Crystal, Space group, Case, Method, Typical distance from Cr to the nearest Cr [Å], Typical distance from Cr to the nearest Ti [Å], Typical distance from Cr to the nearest Si [Å], Typical distance from Ti to the nearest Ti [Å], Typical distance from Ti to the nearest Si [Å], Typical distance from Si to the nearest Si [Å]
TiSi₂, "Fddd, No. 70", "random distribution of Cr on the Ti sublattice, 11.9 per 100 lattice sites, or 36% of the Ti sites, begun with parallel moments", DFT-PBEsol, 3.14, 3.10, 2.44, 3.09, 2.50, 2.46